DFT results

Mg2ZnO3 (P-3m1), temperature: 300 | Boltzmann equation in PET-MAD, on a structure that the potential relaxed and DFT didn't | Tr(κ_L)/3 at 300 K (BTE, ML interatomic potential) 12.00 W m⁻¹ K⁻¹ | lattice thermal conductivity along the most conductive direction at 300 K from the Boltzmann transport equation with a machine-learned potential 13.35 W m⁻¹ K⁻¹ | lattice thermal conductivity along the least conductive direction at 300 K (BTE, machine-learned potential) 9.31 W m⁻¹ K⁻¹ | ratio of maximum to minimum directional lattice thermal conductivity at 300 K from the Boltzmann transport equation with a machine learning interatomic potential 1.43 | average isotopically pure lattice thermal conductivity at 300 K (BTE, machine-learning potential) 12.41 W m⁻¹ K⁻¹ | average fractional linewidth Γ/ω at T = 300 K from the phonon BTE with an ML potential 1.97 %
tetragonal intermetallic CdPb (I4_1md) | r2SCAN, from the optical spectrum | conduction-electron plasma energy 6.66 eV
cubic RbCsGeCl6 (F-43m), (211) slab | r2SCAN+rVV10 | surface energy per unit area 0.25 J/m²
tetragonal intermetallic Re4RuAl3 (P4/mmm) | DFT-PBEsol | bulk modulus B_0 257 GPa
tetragonal scheelite BVO | r2SCAN with the gap of HSE06, with independent particles | film extinction coefficient at 248 nm 1.03 | film n at 248 nm 2.94
tetragonal strontium zinc oxide (I-4m2) | HSE06 with spin-orbit coupling where it matters, at 300 K | m*_DOS,e (HSE06) 0.35 m₀
orthorhombic yttrium scandium oxide YSc2O4 (Cmcm) | DFT-r2SCAN | r2SCAN square-wire resistivity ρ (w = 8 nm, T = 300 K) 35.2 uOhm cm
hexagonal beryllium aluminum nitride Be3AlN3 (P6_3/mmc), temperature: 300, grain: 20 | DFT-r2SCAN | κ_ph ∥ c (300 K, BTE, r2SCAN) 16.95 W m⁻¹ K⁻¹